{"compound": "Zn(C2H5)2 on acac-precovered Ir(111) (3.1 acac/nm²)", "system": "1.61 nm² cell, acac: acetylacetonate", "method": "optB88-vdW//rev-vdW-DF2", "remark": "the same calculation in rev-vdW-DF2 missed its lab check on clean surfaces; it may split as it lands; the layer has a lower arrangement that the search missed; the search may have missed a lower arrangement of the layer", "adsorption energy (negative if bound) [eV]": -0.64}
{"compound": "amorphous HfO2 surface with 6.7 OH groups per nm²", "system": "band of the O-H stretch of hydrogen-bonded OH bonded to two Hf (the higher in wavenumber of 2 such; one mode per cell) at the reacting site after the step O-H* + MoO2Cl2 → O-MoO2Cl* + HCl, cell covering 1.2 square nanometres", "method": "r2SCAN+rVV10", "remark": "one small patch, and a learned potential made the glass; the product may have lower forms", "mean length of the stretching bonds [Å]": 0.970, "Cartesian force constant between the bond's two atoms (along the bond) [eV/Å²]": 45.5, "hydrogen-bond length from H to O [Å]": 2.15}
{"compound": "reaction Ti(CH3)Cl3* → TiCl3* + CH3* on Al-terminated γ-TiAl(110) precovered with 6.6 C2H5 per nm²", "system": "1.37 nm² of surface per periodic cell", "method": "RPBE//rev-vdW-DF2", "remark": "the barrier may be far too high, as the path may not begin at the reactant's lowest pose; the surface itself rearranges; the layer rearranges into a higher form than its reference, and a lower one may exist; may include a further rebuilding of the surface; it binds differently on the clean surface", "energy of the transition state less that on the clean surface, both relative to the gas [eV]": 5.73}
{"compound": "hydroxylated α-cristobalite SiO2(101) (single silanols, 4.9 OH/nm²)", "system": "band of the skeletal bend at CH bonded to two C and Hf (mixed with the bend of CH bonded to two C and Hf; skeletal bend at Hf bonded to five C, N and two O; the higher in wavenumber of 2 such; 2 modes per cell) at the reacting site before the step O-Hf(C5H5)(NMe2)(OH)* + H2O → O-Hf(C5H5)(OH)2* + HNMe2 (earlier: HfCp(NMe2)3 binds at O-H and loses NMe2 as HNMe2, then H2O replaces the grafted group's NMe2 with OH, releasing HNMe2), cell covering 1.6 square nanometres", "method": "r2SCAN+rVV10", "remark": "not checked against measurements", "infrared intensity (per cell, field normal to the surface) [km/mol]": 0.0}